With BEEF-vdW, we obtain for Fe3Pd3Ni2 (Pmmm) a density of states within about 0.2 eV of the Fermi level of 0.714 states/eV per atom, a spin polarisation near the Fermi level of -63.99 % and a largest spin moment on one atom of 3.088 μB.

Calculations on Ag₂TlFeS₄ (I4̄, no. 82) (cell parameters taken from Ag₂TlInS₄) with GGA-PBEsol yield a density of states within about 0.2 eV of the Fermi level of 0.492 states/eV per atom, a spin polarisation near the Fermi level of 17.16 % and a largest spin moment on one atom of 3.147 μB.

With r²SCAN, we obtain for MnCu5 (Amm2) (remark: not the ground state) a density of states within about 0.2 eV of the Fermi level of 0.380 states/eV per atom, a spin polarisation near the Fermi level of -19.33 % and a largest spin moment on one atom of 3.959 μB.

Calculations on CaAs (P6₃/mmc, no. 194) (wurtzite input cell) with MS-PBEl yield a density of states within about 0.2 eV of the Fermi level of 1.566 states/eV per atom, a mean Fermi velocity of 1.976 10⁵ m/s and an energy relative to the P-62m structure of 558.1 meV/atom.

With r²SCAN, we obtain for L21 MgNi₂Sb a density of states within about 0.2 eV of the Fermi level of 0.399 states/eV per atom, a mean Fermi velocity of 6.552 10⁵ m/s, a shear modulus (Hill average) of 47.08 GPa, a Young's modulus (Hill average) of 125.9 GPa, an elastic constant C11 of 159.6 GPa and an elastic constant C12 of 113.6 GPa.

Calculations on Co₄Ga₃Pb (R3̄m, no. 166) with r²SCAN yield a density of states within about 0.2 eV of the Fermi level of 0.643 states/eV per atom, a shear modulus (Hill average) of 44.12 GPa, a Young's modulus (Hill average) of 119.6 GPa, an elastic constant C11 of 273.7 GPa, an elastic constant C12 of 118.4 GPa and an elastic constant C13 of 101.3 GPa.

With GGA-PBEsol, we obtain for Ta₃Pt₅ (Cmmm, no. 65) a density of states within about 0.2 eV of the Fermi level of 0.683 states/eV per atom.

With r²SCAN+rVV10, we obtain for TiSe₂ (titanium diselenide) (P6₃mc, no. 186) (biaxially strained by +1.6% in the (0001) plane) a density of states within about 0.2 eV of the Fermi level of 0.252 states/eV per atom.

Calculations on Mo3Co2Cu3 (R32) (on the lattice of Mo3Rh2Cu3) with SCAN yield a density of states within about 0.2 eV of the Fermi level of 0.626 states/eV per atom, a spin polarisation near the Fermi level of -18.13 % and a largest spin moment on one atom of 1.531 μB.

With HSE12s, we obtain for BaYCu₂Sn₂ (P3̄m1, no. 164) a density of states within about 0.2 eV of the Fermi level of 0.372 states/eV per atom.

With rev-vdW-DF2, we obtain for CuCdGe₂As₄ (I4̄, no. 82) (remark: doubtful: the average over energy may be far from the value at the Fermi level itself, and can even change the other way) a density of states within about 0.2 eV of the Fermi level of 0.462 states/eV per atom.

Calculations on Ce₂CN₂O₂ (P3̄m1, no. 164) with PBEsol+SOC yield a density of states within about 0.2 eV of the Fermi level of 1.733 states/eV per atom, a largest spin moment on one atom of 0.840 μB and a largest orbital moment on one atom, in size of 0.752 μB.

With r²SCAN, we obtain for Ti₂Ir₂Zn (P4/mbm, no. 127) (cell parameters taken from Hf₂Ir₂Zn) a density of states within about 0.2 eV of the Fermi level of 0.712 states/eV per atom.

Calculations on Ni₂CuIn (P4/mmm, no. 123) with r²SCAN yield a density of states within about 0.2 eV of the Fermi level of 0.333 states/eV per atom, a shear modulus (Hill average) of 68.23 GPa, a Young's modulus (Hill average) of 179.4 GPa, an elastic constant C11 of 224.4 GPa, an elastic constant C12 of 117.2 GPa and an elastic constant C13 of 140.7 GPa.

Calculations on Nb₂Ta₅ (I4/mmm, no. 139) with r²SCAN yield a density of states within about 0.2 eV of the Fermi level of 1.324 states/eV per atom.

With GGA-PBEsol, we obtain for Sc₅Bi₄Te (I4/mmm, no. 139) (cell parameters taken from Sc₅Bi₄Se) a density of states within about 0.2 eV of the Fermi level of 0.307 states/eV per atom.

Calculations on Pb2CdSSe2 (I4mm) (-0.8% biaxial strain in the (001) plane) with LDA yield a density of states within about 0.2 eV of the Fermi level of 0.074 states/eV per atom.

With rSCAN, we obtain for CrRu (Pm3̄m, no. 221) a density of states within about 0.2 eV of the Fermi level of 1.362 states/eV per atom, a mean Fermi velocity of 2.723 10⁵ m/s, a spin polarisation near the Fermi level of 87.41 % and a largest spin moment on one atom of 2.429 μB.

With HSE, we obtain for YbPt₃B₂ (P6/mmm, no. 191) a density of states within about 0.2 eV of the Fermi level of 0.197 states/eV per atom.

Calculations on TiB₂ (titanium diboride) (R3̄m, no. 166) with GGA-PBEsol yield a density of states within about 0.2 eV of the Fermi level of 0.389 states/eV per atom.

With GGA-PBEsol, we obtain for Ni5GaSi (P4/mmm) a density of states within about 0.2 eV of the Fermi level of 0.944 states/eV per atom.

Calculations on Ni₃B₂ (Immm, no. 71) (uniaxial strain ε = +1% along [001]) with GGA-PBEsol yield a density of states within about 0.2 eV of the Fermi level of 0.397 states/eV per atom, an energy relative to the unstrained cell of 0.446 meV/atom and a uniaxial stress, positive in tension of 1.993 GPa.

With r²SCAN, we obtain for CuP₂WSe₆ (C2, no. 5) (remark: doubtful: a missing or small moment may come from starting with too little spin, or none) a density of states within about 0.2 eV of the Fermi level of 0.514 states/eV per atom.

With r²SCAN, we obtain for W₂Zr₃N₅ (P6̄m2, no. 187) a density of states within about 0.2 eV of the Fermi level of 0.241 states/eV per atom.

Calculations on Hf4AuGeC2 (P-6m2) (+3% biaxial strain in the (0001) plane, other dimensions held) with rev-vdW-DF2 yield a density of states within about 0.2 eV of the Fermi level of 0.477 states/eV per atom.

Calculations on A15 tungsten (uniaxial strain ε = -1.5% along [110]) with GGA-PBEsol (remark: doubtful) yield a density of states within about 0.2 eV of the Fermi level of 0.368 states/eV per atom.

With r²SCAN+D3(BJ), we obtain for IrGe (P21/c) a density of states within about 0.2 eV of the Fermi level of 0.121 states/eV per atom.

Calculations on Zr₅Cu₃ (P4/mmm, no. 123) with LDA yield a density of states within about 0.2 eV of the Fermi level of 0.811 states/eV per atom.

With r²SCAN, we obtain for Mo₃CAs (Cmcm, no. 63) (biaxially strained by +1% in the (001) plane) a density of states within about 0.2 eV of the Fermi level of 0.737 states/eV per atom, an energy relative to the unstrained cell of 2.711 meV/atom and a mean in-plane stress, positive in tension of 3.071 GPa.

Calculations on Zr₅Ru₄In (P4/mmm, no. 123) (uniaxial strain ε = +2.4% along [100]) with LDA (remark: doubtful) yield a density of states within about 0.2 eV of the Fermi level of 0.404 states/eV per atom.

With HSE12, we obtain for Ni₅GaP (P4/mmm, no. 123) a density of states within about 0.2 eV of the Fermi level of 0.085 states/eV per atom.

Calculations on Sc3Se2S (Immm) with MS1 yield a density of states within about 0.2 eV of the Fermi level of 0.496 states/eV per atom.